Q: What does rev-vdW-DF2 give for the reaction Al(N(CH3)2)I2* → Al(N(CH3)2)I* + I* on Al/Cu-terminated θ-CuAl2(101) (remark: this method puts whole depositions too far uphill)?
A: The ΔE_rxn (species adsorbed separately) is -0.01 eV.

Q: What does HSE06 on r²SCAN geometries give for an O atom (bonded to 1 In and 2 Ga; 2.45 Å from the defect) at an O vacancy holding two H (charge 0; as two H on metals; the missing O was bonded to 2 In and 2 Ga; nearest metals In at 1.9 Å, Ga at 2.1 Å, In at 2.1 Å, Ga at 2.9 Å and Ga at 3.4 Å) in amorphous In-Ga-O with In:Ga = 2:1 (remark: such values missed their lab check; a learned potential made the glass; includes a lasting rearrangement of the glass)?
A: The ¹⁷O QCC (C_Q) is 5.90 MHz.

Q: What does LC-ωPBE-D3(BJ)/SMD//B3LYP-D4 give for the cleavage of the Si-N bond in Si(NHSiH3)2(OH)-NHSiH3 (Si3N4 cluster model) by aqueous HF in the presence of HCl (explicit solvation by 3 extra waters, 1 molar etchant in preassociated form, associative channel) (remark: this method missed its lab check)?
A: The G(INT2, adduct) − G(separated reactants) at 25 °C is -9.8 kJ/mol and the relative free energy ΔG of the adduct INT3 at 25 °C with the separated reactants as reference is -32.9 kJ/mol.

Q: What does DD-r²SCAN give for the point defect Sb_Ga in CuAu-I ordered In0.5Ga0.5As [P-4m2, #115] (total magnetic moment 0 μB for q = +2 and 1 μB for q = +1) (remark: such barriers missed their lab check, and real ones can be far lower)?
A: The classical electron-capture energy barrier from the crossing of the configuration-coordinate curves, initial charge +2 is 0.00 eV, the Marcus barrier for electron capture in charge state +2 is 0.00 eV, the height of the crossing point above the initial-state minimum in the configuration coordinate diagram, hole capture at q = +1 is 0.08 eV and the ΔEb for h⁺ capture (Marcus), initial charge state +1 is 0.09 eV.

Task: estimate the rev-vdW-DF2 result for F2 adsorbed on bare Ti-terminated TiN(111) (coverage 1.08 per nm², reacted: split into 2 × F (on Ti), 1 F-F bond opened) (remark: the same calculation in r2SCAN+rVV10 missed its lab check; the program warned about an electronic state).
Answer: adsorption energy of the reacted state relative to the gas-phase molecule (negative if exothermic) -10.86 eV

Q: What does HISS give for Nb on Hf's site next to Si on Hf's site in monoclinic HfO2 [P21/c] (net spin 2 μB at charge -1 and 1 μB at charge -2, in a metastable form at charge -2)?
A: The mass-weighted displacement ΔQ between charge states -1 and -2 is 2.59 amu^½ Å and the largest shift in atomic position between the relaxed -1 and -2 charge states is 0.14 Å.

Task: estimate the HSE06 on r²SCAN geometries result for an O atom (bonded to 1 In and 2 Ga; 3.03 Å from the defect) at an O vacancy (charge +2; the missing O was bonded to 3 Ga; nearest metals Ga at 2.1 Å, Ga at 2.4 Å, Ga at 2.5 Å, In at 3.2 Å and Ga at 3.3 Å) in amorphous In-Ga oxide (In:Ga = 1:2) (remark: such values missed their lab check; a learned potential made the glass).
Answer: ¹⁷O QCC (C_Q) 5.77 MHz

Task: estimate the rev-vdW-DF2 result for a single Sb adatom on Si(111), with one F on each top Si atom (remark: not checked against measurements; the adatom is metastable, as it's lower once it enters or rearranges the surface; an idealized termination).
Answer: E_ads (vs. isolated atom, negative = bound) -0.155 eV